Calculations on Cd3Zn3TeS2Se3 [P31m] with DFT-LDA yield an electron effective mass of 0.09 m₀.